Computed values

Calculations on FeOSe [P2_1/c, No. 14] with DFT-r2SCAN yield a stiffness coefficient c46 of -2.7 GPa.
Calculations on Sr2NiRh4Sn3 [P-4m2, No. 115] with DFT-r2SCAN yield a Ni–Rh nearest-neighbor distance of 2.58 Å, a Rh–Sn nearest-neighbor distance of 2.58 Å and a Sr–Rh nearest-neighbor distance of 3.38 Å.
With r²SCAN+rVV10, we obtain for SrAu2SiSe4 [I222, No. 23] an average Bader volume per Sr atom of 21.1 Å³, an average Bader volume per Au atom of 27.0 Å³, an average Bader volume per Si atom of 8.7 Å³ and an average Bader volume per Se atom of 30.9 Å³.
With DFT-r2SCAN, we obtain for Ba5Nb2O9(O2) [C2/c] a rigidity modulus of 38.5 GPa, a Young's modulus (Y) of 100 GPa, a Poisson coefficient of 0.30, a ρ_calc of 5.97 g cm⁻³, a bulk modulus (K) of 80.3 GPa and a universal anisotropy index A^U of 0.46.
With DFT-r2SCAN, we obtain for TiPd4Pt3 [Immm, No. 71] a 3d-projected local density of states at the Fermi level per eV per titanium atom of 0.27, a 4d-projected local density of states at the Fermi level per eV per palladium atom of 0.78 and a 5d-projected local density of states at the Fermi level per eV per platinum atom of 0.67.
With r²SCAN+rVV10, we obtain for Rb3Ac2PaTe6 [C2/m] an average Bader volume per Rb atom of 30.3 Å³, an average Bader volume per Ac atom of 28.0 Å³, an average Bader volume per Pa atom of 25.4 Å³ and an average Bader volume per Te atom of 54.1 Å³.
Calculations on Sc6Rh5Ga [Immm, No. 71] with DFT-r2SCAN yield a volume-normalized absorption cross section of a small nanosphere in water (400–700 nm) of 22 μm²/μm³ and a volume-normalized absorption cross section of a small nanosphere in water (700–1350 nm) of 5.6 μm²/μm³.
Calculations on TlIn3Br4 [Cmmm, No. 65] with r²SCAN+rVV10 yield an average net Bader charge per Tl atom of 0.66 e, an average net Bader charge per In atom of 0.72 e and an average net Bader charge per Br atom of -0.71 e.
Calculations on Pd2PtAu6 [C2/m, No. 12] with DFT-r2SCAN yield a shortest Au–Au distance of 2.75 Å, a Pd–Au nearest-neighbor distance of 2.77 Å and a Pt–Au nearest-neighbor distance of 2.81 Å.
Calculations on Ba2CdUO6 [Fm-3m, No. 225] with DFT-r2SCAN yield an electron occupation of the 5p subshell per barium atom of 5.9, a barium 5p band centre (filled states only, valence band top at zero) of -11.68 eV, an electron occupation of the 4d subshell per cadmium atom of 9.9, a cadmium 4d band centre (filled states only, valence band top at zero) of -6.47 eV, an electron occupation of the 6d subshell per uranium atom of 1.9 and a uranium 6d band centre (filled states only, valence band top at zero) of -3.35 eV.
Calculations on CaPd9Bi2 [P4/mmm, No. 123] with DFT-r2SCAN yield a reflectivity (450 nm) of 61 %, a reflectivity (550 nm) of 64 %, a reflectivity (633 nm) of 62 % and a reflectivity (650 nm) of 62 %.
With DFT-r2SCAN, we obtain for Au2InSn [Pm, No. 6] an average net Bader charge per Au atom of -0.74 e, an average net Bader charge per In atom of 0.75 e and an average net Bader charge per Sn atom of 0.73 e.